* rhombohedral Mg1 O6 Sn2 Zn1 (#146), 4 GPa: HSE06@PBE calculated direct gap Eg,dir 4.028 eV
* trigonal As5 In6 N1 (#156): GGA-PBEsol heat of formation -0.05 eV atom⁻¹
* orthorhombic Hf1 O4 Zr1 (#59), +1.6% (001) biaxial strain, out-of-plane dimension fixed: PET-OMat-S (machine-learned potential) strain energy per atom 10.15 meV per atom, ⟨σ∥⟩ (tension positive) 8.578 GPa
* monoclinic Ge1 Pb5 S4 Se2 (#12): SevenNet-l3i5 (machine-learned potential) (remark: without LO-TO splitting) maximum zone-center phonon frequency (no LO-TO splitting) 214 cm^-1
* Cd2Zn2S3Se (P3m1), +1% uniaxial strain along [0001]: GGA-PBEsol volume per atom 22.8 Å^3/atom
* orthorhombic Co1 Mn1 Na1 O4 (#59): PBE+U volume per atom 11.5 Å^3/atom
* trigonal Cr1 N1 Ti1 (#156): GGA-PBEsol (remark: without LO-TO splitting) maximum zone-center phonon frequency (no LO-TO splitting) 642 cm^-1
* orthorhombic Ge4 Ti1 V1 (#22), ε_[100] = +0.8%, uniaxial: rev-vdW-DF2 mean density of states in a window of roughly ±0.2 eV centred on EF 0.470 states/eV per atom
* hexagonal In1 Mg5 (#189), ε_[0001] = -0.75%, uniaxial: LDA strain energy per atom -0.018 meV per atom, uniaxial stress (+ tensile, − compressive) -0.223 GPa
* GeBiSbTe4 (P2), +1.2% biaxial strain in the (001) plane: GGA-PBE strain energy per atom 1.073 meV per atom, ⟨σ∥⟩ (tension positive) 0.457 GPa
* monoclinic Al2 Ga1 P3 (#8): GGA-PBE ρ 2.873 g cm⁻³, mean nearest-neighbour distance 2.383 Å, unit-cell parameter a 6.743 Å, lattice constant b 11.68 Å, c-axis length 6.743 Å, conventional-cell β 109.5 °
* tetragonal Co6 Fe1 Ni7 (#123): PET-OMat-S (machine-learned potential) lowest Γ-point phonon frequency excluding acoustic modes (imaginary reported as negative) 66.08 cm^-1
* Ta7Fe6 (R-3m): GGA-PBEsol unit-cell parameter a 4.891 Å, c-axis length 26.60 Å, ρ 14.48 g cm⁻³, mean nearest-neighbour distance 2.540 Å, distance from tantalum to the closest atom in its first coordination shell 2.526 Å, largest Ta–ligand distance in the first coordination shell 3.118 Å
* monoclinic Nb1 Pt2 S6 (#12): r²SCAN mean density of states in a window of roughly ±0.2 eV centred on EF 0.517 states/eV per atom
* CuZn2GaS4 (I-42m), +1% uniaxial strain along [001]: r²SCAN static relative permittivity 9.1
* monoclinic As1 Nb1 P1 Ta1 (#7), (010) plane strained biaxially by -1.6%: GGA-PBE largest Ta–ligand distance in the first coordination shell 2.618 Å, (010) out-of-plane strain 0.674 %